DFT results

amorphous SiO2 with 4.1 OH per nm², reaction Mo(PhEt)2 → Mo(PhEt)* + PhEt (Mo(PhEt)2 = bis(ethylbenzene)molybdenum), 1.45 nm² cell, gas at 10 Pa
functional: transition-state theory on HSE06-D3(BJ)//r2SCAN+rVV10
remark: r2SCAN+rVV10 missed its lab check on sticking probabilities; a lower path may exist; from a constrained structure, not a true saddle; one patch of a glass that a learned potential made; the slab has a lower form; with estimated vibrations
base-10 logarithm of the unimolecular rate constant from the adsorbed state in s⁻¹ at 250 °C: -11.2

amorphous Si3N4 with surface densities of 4.3 NH2 and 4.3 NH per nm², reaction N-H* + Mo(NtBu)2(NMe2)2 → N-Mo(NtBu)(NHtBu)(NMe2)2* (Mo(NtBu)2(NMe2)2 = bis(tert-butylimido)bis(dimethylamido)molybdenum), 2.33 nm² supercell, gas pressure 10 Pa
functional: transition-state theory on ωB97M-V//r2SCAN+rVV10
remark: r2SCAN+rVV10 missed its lab check on sticking probabilities; a lower path may exist; its edge-sharing tetrahedra may be unusually reactive; one patch of a glass that a learned potential made; the slab has a lower form; with estimated vibrations
base-10 logarithm of the unimolecular rate constant from the adsorbed state in s⁻¹ at 250 °C: -5.8